Computed values

Crystal, System, Theory, Remark, Result
"NH2/NH-terminated amorphous Si3N4 (4.3 NH2/nm², 4.3 NH/nm²)", "reaction N-H* + Si2Cl6 → N-Si(SiCl3)Cl2* + HCl, 1.16 nm² surface unit cell, gas-phase pressure of 10 Pa", transition-state theory on HSE06-D3(BJ)//r2SCAN+rVV10, r2SCAN+rVV10 missed its lab check on sticking probabilities; includes a surface proton's move; its edge-sharing tetrahedra may be unusually reactive; one patch of a glass that a learned potential made; the slab has a lower form, "Ea(from adsorbed state, 250 °C) in the Arrhenius rate law 0.66 eV; log10 of the forward rate constant from the adsorbed state (s⁻¹) at 250 °C 6.1"
bare (110) face of molybdenum, "reaction MoO2Cl2 → MoO2Cl* + Cl* at a full inhibitor layer of 1,2,4-triazole (bound by triazole → C2H3N3*; 2.6 per nm²), 1.54 nm² surface unit cell, gas-phase pressure of 10 Pa", transition-state theory on optB88-vdW//r2SCAN+rVV10, not checked against measurements; with estimated vibrations, "Ea(from adsorbed state, 400 °C) in the Arrhenius rate law 1.40 eV; log10 of the forward rate constant from the adsorbed state (s⁻¹) at 400 °C 2.8; log10 of the rate constant of the reverse reaction in s⁻¹ at 400 °C 2.1; log₁₀ of the forward reaction rate per surface site (s⁻¹) at 400 °C, back reaction ignored 2.8"
bare (110) face of tungsten, "reaction [C4H10O3P]H* + HfI4 → [C4H10O3P]HfI3* + HI at a full inhibitor layer of butylphosphonic acid (bound by BuPO3H2 → PC4H10O3* + ½ H2; 5.4 per nm²), 1.48 nm² surface unit cell, gas-phase pressure of 10 Pa", transition-state theory on rev-vdW-DF2//r2SCAN+rVV10, "not checked against measurements; from a constrained structure, not a true saddle; with estimated vibrations", "Ea(from adsorbed state, 250 °C) in the Arrhenius rate law 4.43 eV; log10 of the forward rate constant from the adsorbed state (s⁻¹) at 250 °C -30.6; log10 of the reaction probability at 250 °C -44.0"
a-Ta2O5 (4.7 OH/nm²), "reaction [C2H5O]* + MoCl5 → Cl* + [C2H5O]MoCl4 at a full inhibitor layer of ethanol (bound by EtOH + OH* → C2H5O* + H2O; 4.7 per nm²), 1.27 nm² surface unit cell, gas-phase pressure of 10 Pa", transition-state theory on optB88-vdW//r2SCAN+rVV10, "not checked against measurements; a higher saddle may lie on the way; from a constrained structure, not a true saddle; one patch of a glass that a learned potential made; the products lie above the transition state; the slab has a lower form; the top may be a constrained point on the way into the layer; with estimated vibrations", "Ea(from adsorbed state, 400 °C) in the Arrhenius rate law 0.22 eV; log10 of the forward rate constant from the adsorbed state (s⁻¹) at 400 °C 10.5; log10 of the reaction probability at 400 °C -1.9"
"methyl-terminated amorphous SiO2 with residual OH (2.8 Si-CH3 and 1.4 OH per nm²), a model of SiOCH", "reaction O-H* + AlMe3 → O-AlMe2* + CH4 (AlMe3 = trimethylaluminium), 1.45 nm² surface unit cell, gas-phase pressure of 10 Pa", transition-state theory on r2SCAN+rVV10, this method missed its lab check on sticking probabilities; one patch of a glass that a learned potential made; the slab may have a lower form, "Ea(from adsorbed state, 250 °C) in the Arrhenius rate law 0.31 eV; base-10 logarithm of the Arrhenius A factor for reaction from the adsorbed precursor state in s⁻¹ at 250 °C 12.7; log10 of the forward rate constant from the adsorbed state (s⁻¹) at 250 °C 9.8; log10 of the rate constant of the reverse reaction in s⁻¹ at 250 °C -4.2; log10 of the reaction probability at 250 °C -0.1"
"TiN (100), bare", "reaction Ru(dmbd)(CO)3 → Ru(CO)3* + dmbd* (Ru(dmbd)(CO)3 = tricarbonyl(2,3-dimethylbutadiene)ruthenium) at a full inhibitor layer of pyridine (bound by pyridine → C5H4N* + ½ H2; 4.5 per nm²), 1.78 nm² surface unit cell, gas-phase pressure of 10 Pa", transition-state theory on rev-vdW-DF2//r2SCAN+rVV10, "not checked against measurements; from a constrained structure, not a true saddle; its electronic state is in doubt; with estimated vibrations", "Ea(from adsorbed state, 250 °C) in the Arrhenius rate law 6.21 eV; log10 of the forward rate constant from the adsorbed state (s⁻¹) at 250 °C -48.7"
bare (0001) face of ruthenium, "reaction [C2F3O2]* + HfCl4 → Cl* + [C2F3O2]HfCl3* at a full inhibitor layer of CF3COOH (bound by CF3COOH → C2O2F3* + ½ H2; 6.3 per nm²), 1.57 nm² surface unit cell, gas-phase pressure of 10 Pa", transition-state theory on optB88-vdW//r2SCAN+rVV10, "not checked against measurements; a higher saddle may lie on the way; from a constrained structure, not a true saddle; with estimated vibrations", "Ea(from adsorbed state, 250 °C) in the Arrhenius rate law 2.16 eV; log10 of the forward rate constant from the adsorbed state (s⁻¹) at 250 °C -8.8; log10 of the rate constant of the reverse reaction in s⁻¹ at 250 °C -8.6; log10 of the reaction probability at 250 °C -22.1"
a-HfO2 (6.7 OH/nm²), "reaction O-H* + MoO2Cl2 → O-MoO2Cl* + HCl, 1.19 nm² surface unit cell, gas-phase pressure of 10 Pa", transition-state theory on r2SCAN+rVV10, this method missed its lab check on sticking probabilities; a lower path may exist; one patch of a glass that a learned potential made; with estimated vibrations, "Ea(from adsorbed state, 250 °C) in the Arrhenius rate law 0.74 eV; base-10 logarithm of the Arrhenius A factor for reaction from the adsorbed precursor state in s⁻¹ at 250 °C 13.4; log10 of the forward rate constant from the adsorbed state (s⁻¹) at 250 °C 6.2; log10 of the rate constant of the reverse reaction in s⁻¹ at 250 °C 12.1; log10 of the reaction probability at 250 °C 0.0"